* amorphous oxide of Ga and Zn in the atomic ratio 2:1, Ga atom (bonded to 4 O at 1.78 to 1.91 Å), non-defective cell, melt-quench realization 7: HSE06 on r2SCAN geometries (remark: such values missed their lab check; a learned potential made the glass) ⁷¹Ga NMR quadrupolar coupling parameter C_Q 21.7 MHz
* amorphous Ga-Zn oxide (Ga:Zn = 1:1), Ga atom (bonded to 4 O; 3.54 Å from the defect) at interstitial H (charge +1; as a hydroxyl; nearest metals Ga at 2.4 Å, Zn at 2.6 Å, Ga at 2.7 Å, Zn at 2.9 Å and Ga at 3.1 Å): HSE06 on r2SCAN geometries (remark: such values missed their lab check; a learned potential made the glass) ⁷¹Ga NMR quadrupolar coupling parameter C_Q 24.6 MHz
* amorphous Ga2O3, Ga atom (bonded to 6 O; 3.13 Å from the defect) at an O vacancy (charge +2; the missing O was bonded to 3 Ga; nearest metals Ga at 2.1 Å, Ga at 2.1 Å, Ga at 2.2 Å, Ga at 3.1 Å and Ga at 3.1 Å): r2SCAN (remark: such values missed their lab check; a learned potential made the glass) ⁷¹Ga NMR quadrupolar coupling parameter C_Q 10.3 MHz, EFG tensor asymmetry 0.31
* amorphous oxide of In and Ga in the atomic ratio 1:5, Ga atom (neighbours O at 1.85, 1.86, 1.90 and 2.21 Å; H at 1.67 Å; nearest metal Ga at 2.94 Å; 1.67 Å from the defect) at an O vacancy holding two H (charge 0; as two H on metals; the missing O was bonded to 3 Ga; nearest metals Ga at 1.9 Å, Ga at 1.9 Å, Ga at 2.1 Å, Ga at 3.1 Å and Ga at 3.6 Å): r2SCAN (remark: such values missed their lab check; a learned potential made the glass) ⁷¹Ga NMR quadrupolar coupling parameter C_Q 14.7 MHz, EFG tensor asymmetry 0.79
* amorphous oxide of In and Ga in the atomic ratio 1:2, Ga atom (bonded to 5 O at 1.86 to 1.96 Å), non-defective cell, melt-quench realization 8: r2SCAN (remark: such values missed their lab check; a learned potential made the glass) ⁷¹Ga NMR quadrupolar coupling parameter C_Q 16.8 MHz, EFG tensor asymmetry 0.36
* amorphous Ga-Zn oxide (Ga:Zn = 5:1), Ga atom (bonded to 5 O; to 4 O without the defect; 2.81 Å from the defect) at interstitial H (charge +1; as a hydroxyl; nearest metals Ga at 2.3 Å, Ga at 2.8 Å, Ga at 2.9 Å, Zn at 2.9 Å and Ga at 3.1 Å): r2SCAN (remark: such values missed their lab check; a learned potential made the glass) ⁷¹Ga NMR quadrupolar coupling parameter C_Q -34.2 MHz, EFG tensor asymmetry 0.79
* amorphous In-Ga-Zn-O (In:Ga:Zn = 3:2:1), Ga atom (bonded to 5 O; 3.32 Å from the defect) at an O vacancy (charge +2; the missing O was bonded to 1 In, 1 Ga and 1 Zn; nearest metals Ga at 2.1 Å, Zn at 2.1 Å, In at 2.2 Å, Ga at 3.1 Å and Ga at 3.3 Å): LAK on r2SCAN geometries (remark: such values missed their lab check; a learned potential made the glass) ⁷¹Ga NMR quadrupolar coupling parameter C_Q -23.4 MHz
* amorphous In-Ga-Zn-O (In:Ga:Zn = 2:1:1), Ga atom (bonded to 5 O at 1.82 to 2.31 Å), non-defective cell, melt-quench realization 8: HSE06 on r2SCAN geometries (remark: such values missed their lab check; a learned potential made the glass) ⁷¹Ga NMR quadrupolar coupling parameter C_Q -22.5 MHz